Computed values

Crystal, Symmetry, Functional, ΔEf [eV per atom], measured
C40 tantalum disilicide, -, vdW-DF2, -0.05, "formation enthalpy -119.3 kJ/mol, or -0.4122 eV/atom (298 K)"
Na2CdSnS4, C2, optB86b-vdW, -0.82, -
half-Heusler TiNiSn, F-43m, OFR2, -0.59, -
YFe3, R-3m, revPBE, -0.06, -
rock-salt muriate of potash, Fm-3m, rVV10, -2.17, "formation enthalpy -436 kJ/mol, or -2.26 eV/atom (NaCl type)"
MnGeO3, Pbca, revPBE, -1.43, -
terbium tetraboride, P4/mbm, DFT-PBE, -0.60, -
Sr3Cu2Sc2O5S2, I4/mmm, SCAN, -2.66, -
RbPb2Br5, I4/mcm, hybrid DFT (HSE06), -1.24, -
L12 LaPd3, Pm-3m, HSE06+D3, -1.02, -
full-Heusler Ni2HfSn, Fm-3m, B3LYP, -0.47, -
B1 lithium bromide, -, hybrid DFT (HSE06), -1.67, "formation enthalpy -83.9 kcal/mol (NaCl type, 298 K)"
eskolaite (chromic oxide), -, r2SCAN+D3, -2.45, formation enthalpy -1141 kJ/mol (trigonal)
trirutile-type nickel tantalate, -, "HSE06, corrected for spin-orbit coupling", -2.65, -
rock-salt lead(II) telluride, Fm-3m, DFT (LDA), -0.36, "formation enthalpy -70.7 kJ/mol, or -0.366 eV/atom (298 K)"
C15 ZrV2, Fd-3m, vdW-DF2, 0.04, -